HSE06 gives monoclinic KCr₃S₅ [C2/m] a bandgap calculated with the HSE06 hybrid functional of 1.51 eV.
HSE06 gives trigonal EuB₂O₃F₂ [P31m] a bandgap calculated with the HSE06 hybrid functional of 4.92 eV.
HSE06 gives orthorhombic LiMnO₂ [Cmc2₁] a bandgap calculated with the HSE06 hybrid functional of 3.41 eV.
HSE06 predicts that trigonal MnFe₂O₆ [P312] has a bandgap calculated with the HSE06 hybrid functional of 1.80 eV.
HSE06 predicts that hexagonal KNb(CN)₃ [P6̄m2] has a bandgap calculated with the HSE06 hybrid functional of 0.00 eV.
HSE06 gives monoclinic Fe₃F₈ [C2/m] a bandgap calculated with the HSE06 hybrid functional of 0.91 eV.
HSE06 gives monoclinic CuMnF₄ [C2/m] a bandgap calculated with the HSE06 hybrid functional of 2.63 eV.
HSE06 gives monoclinic BaCo₂O₄ [C2] a bandgap calculated with the HSE06 hybrid functional of 2.94 eV.
HSE06 predicts that tetragonal K₅Cu₃Cl₉ [I4mm] has a bandgap calculated with the HSE06 hybrid functional of 1.13 eV.
HSE06 predicts that triclinic CuCr₂O₄(SO₄)₂ [P1̄] has a bandgap calculated with the HSE06 hybrid functional of 1.33 eV.
HSE06 predicts that triclinic CoMn₂TaO₆ [P1] has a bandgap calculated with the HSE06 hybrid functional of 1.32 eV.
HSE06 predicts that tetragonal Co₂(PO₄)F [I4₁/amd] has a bandgap calculated with the HSE06 hybrid functional of 4.39 eV.
HSE06 predicts that monoclinic KCrSn₂O₆ [P2/m] has a bandgap calculated with the HSE06 hybrid functional of 3.04 eV.
HSE06 gives Gd2LuAlS6 [P21/c] a bandgap calculated with the HSE06 hybrid functional of 2.95 eV.
HSE06 predicts that monoclinic Ni₂Fe₃F₁₀ [C2/m] has a bandgap calculated with the HSE06 hybrid functional of 3.10 eV.
HSE06 predicts that Cu13Ti5Se16 [I-4] has a bandgap calculated with the HSE06 hybrid functional of 1.81 eV.
HSE06 predicts that Co8O2(AsO6)(AsO4)2 [P-1] has a bandgap calculated with the HSE06 hybrid functional of 1.78 eV.
HSE06 gives rock-salt MnO [Fm3̄m] a bandgap calculated with the HSE06 hybrid functional of 2.90 eV. Experiment gives it a band gap of 3.6 eV (manganosite).
HSE06 gives Mo3O3Cl11 [P1] a bandgap calculated with the HSE06 hybrid functional of 0.94 eV.
HSE06 gives zinc-blende CoO a bandgap calculated with the HSE06 hybrid functional of 2.36 eV.
HSE06 gives trigonal NiMn₆Cl₁₄ [P3̄] a bandgap calculated with the HSE06 hybrid functional of 3.41 eV.
HSE06 gives Ni2CoTeO6 [R3] a bandgap calculated with the HSE06 hybrid functional of 2.66 eV.
HSE06 predicts that orthorhombic Ca₂RuO₃Cl [Pmc2₁] has a bandgap calculated with the HSE06 hybrid functional of 1.21 eV.
HSE06 gives PtF6 [R-3] a bandgap calculated with the HSE06 hybrid functional of 1.25 eV.